According to DFT (r2SCAN), the (115) face of cerium osmium silicide (Ce$_{3}$OsSi) (space group Fmmm, orthorhombic) has an E$_{vac}$ − E$_{F}$ of 2.94 eV.
At the DFT (r2SCAN) level, the (011) face of MnAl$_{3}$ intermetallic (space group P$\bar{1}$, triclinic) shows an E$_{vac}$ − E$_{F}$ of 4.23 eV.
At the DFT (r2SCAN) level, the (011) face of Y$_{3}$Ni$_{2}$Zn$_{9}$ intermetallic (space group Immm, orthorhombic) (no spin) shows an E$_{vac}$ − E$_{F}$ of 3.96 eV.
At the DFT (r2SCAN) level, the (310) surface of Sc6Ni2Rh (space group Immm) (no spin) shows an E$_{vac}$ − E$_{F}$ of 3.43 eV.
According to DFT (r2SCAN), the (101) surface of HgAsP (space group I212121) has an E$_{vac}$ − E$_{F}$ of 5.25 eV.
According to DFT (r2SCAN), the (12$\bar{1}$) face of scandium oxide (Sc$_{5}$O$_{7}$) (space group P$\bar{1}$, triclinic) has an E$_{vac}$ − E$_{F}$ of 1.52 eV.
According to DFT (r2SCAN), the (231) face of FePd$_{4}$ intermetallic (space group I4/m, tetragonal) has an E$_{vac}$ − E$_{F}$ of 4.71 eV.
According to DFT (r2SCAN), the ($\bar{2}$11) face of Pd$_{2}$Ag$_{5}$Au$_{2}$ intermetallic (space group P$\bar{1}$, triclinic) has an E$_{vac}$ − E$_{F}$ of 4.69 eV.
At the DFT (r2SCAN) level, the (310) surface of Co3ZnN (space group Pm-3m) shows an E$_{vac}$ − E$_{F}$ of 4.48 eV.
According to DFT (r2SCAN), the (11$\bar{3}$) face of Y$_{5}$Au$_{2}$ intermetallic (space group C2/c, monoclinic) has an E$_{vac}$ − E$_{F}$ of 3.21 eV.
According to DFT (r2SCAN), the (010) face of Ti$_{2}$Pd$_{3}$ intermetallic (space group Cmcm, orthorhombic) has an E$_{vac}$ − E$_{F}$ of 4.38 eV.
At the DFT (r2SCAN) level, the (113) face of platinum silicide (Pt$_{4}$Si) (space group P4/nmm, tetragonal) shows an E$_{vac}$ − E$_{F}$ of 5.49 eV.
At the DFT (r2SCAN) level, the (021) face of silver antimonide (Ag$_{3}$Sb) (space group Pmmn, orthorhombic) shows an E$_{vac}$ − E$_{F}$ of 4.48 eV.
According to DFT (r2SCAN), the (013) face of zirconium iridium silicide (ZrIrSi) (space group Pnma, orthorhombic) has an E$_{vac}$ − E$_{F}$ of 4.14 eV.
According to DFT-PBEsol, the (110) face of calcium titanium oxide (CaTi$_{2}$O$_{4}$) (space group Cmcm, orthorhombic) has an E$_{vac}$ − E$_{F}$ of 2.31 eV.
According to DFT (r2SCAN), CuAu-I-type MnPd(110) surface has an E$_{vac}$ − E$_{F}$ of 4.11 eV.
According to DFT-PBEsol, the (11$\bar{2}$0) face of MgTi$_{4}$Co$_{5}$ intermetallic (space group R$\bar{3}$m, rhombohedral) has an E$_{vac}$ − E$_{F}$ of 4.31 eV.
According to DFT (r2SCAN), the (111) face of AuIn$_{2}$ intermetallic (space group Fm$\bar{3}$m, cubic) has an E$_{vac}$ − E$_{F}$ of 4.12 eV.
According to DFT (r2SCAN), the (100) face of Tm$_{6}$Ni$_{2}$Hg intermetallic (space group Immm, orthorhombic) (no spin) has an E$_{vac}$ − E$_{F}$ of 2.95 eV.
According to DFT (r2SCAN), the (01$\bar{1}$5) face of aluminum zirconium nitride (Al$_{2}$Zr$_{5}$N$_{3}$) (space group R$\bar{3}$m, rhombohedral) has an E$_{vac}$ − E$_{F}$ of 3.60 eV.
According to DFT (r2SCAN), the (10-13) surface of V2Mn4Al3 (space group P-3m1) has an E$_{vac}$ − E$_{F}$ of 4.58 eV.
At the DFT (r2SCAN) level, the (031) face of Y$_{3}$Ni intermetallic (space group Pnma, orthorhombic) shows an E$_{vac}$ − E$_{F}$ of 3.38 eV.
According to DFT (r2SCAN), the (150) face of ZrNiZn$_{4}$ intermetallic (space group Cmcm, orthorhombic) (no spin) has an E$_{vac}$ − E$_{F}$ of 4.12 eV.
At the DFT (r2SCAN) level, the (10-10) surface of Hf6NiGa2 (space group P-62m) (no spin) shows an E$_{vac}$ − E$_{F}$ of 4.09 eV.